Simulation summary

PET-OMAD-S (machine-learned potential) predicts that NiAs-type platinum monobismuthide has a lowest zone-center optical phonon frequency (negative if imaginary) of 63.02 cm⁻¹.
DFT (PBEsol) predicts that ZrSiC2 in No. 156 (biaxially strained by -1% in the (0001) plane) has a lowest zone-center optical phonon frequency (negative if imaginary) of -26.69 cm⁻¹.
PET-MAD-S 1.6 (machine-learned potential) gives ScVMo2 in No. 10 (biaxially strained by +3% in the (010) plane) a lowest zone-center optical phonon frequency (negative if imaginary) of 150.4 cm⁻¹.
DFT (PBE) predicts that SnGe2C in No. 187 has a lowest zone-center optical phonon frequency (negative if imaginary) of 45.79 cm⁻¹.